DFT results

formula, system, theory, Bader charge of Ca [e], Hirshfeld moment of Ca [μB], net spin moment [μB], shortest Ca-C distance [Å]
"one Ca atom on suspended graphene with a tetravacancy of one C and its three nearest neighbours, mono-H-terminated at all 6 rim atoms", as adsorbed, r2SCAN+rVV10, 1.52, 0.00, 0, 2.48